Simulation summary

Formula  System  Functional  Remark  Isotropic ¹⁰⁵Pd hyperfine coupling a [MHz]  Anisotropic hyperfine parameter b for ¹⁰⁵Pd (A∥ = a + 2b) [MHz]
zinc-blende gallium(III) arsenide  palladium-on-gallium substitution, charge 0, spin 3/2, about Td symmetry, nucleus: Pd with 4 As at 2.45 to 2.46 Å, part of the defect and with the most spin  PBEsol on HSE06 geometries  transition-metal guests' couplings missed their lab check; the ground state is unsure; the orbital term is left out, and may be large  11.7  0.00